hybrid DFT (HSE06) predicts that a (100)-oriented surface of Sb4 Se1 Te5 in Imm2, No. 44 (8.7 Å slab) has a calculated E_g of 0.0 eV.
hybrid DFT (HSE06) predicts that a (100)-oriented surface of Ta-Nb compound Ta6Nb in C2/m, No. 12 (15.4 Å slab) has a calculated E_g of 0.0 eV.
hybrid DFT (HSE06) gives V4GaGeC2 in P-6m2 a calculated E_g of 0.0 eV.
SCAN+rVV10 gives a (11-20)-oriented surface of magnesium tin telluride (MgSn4Te5) in R-3m, No. 166 (8.8 Å slab) a calculated E_g of 1.0 eV.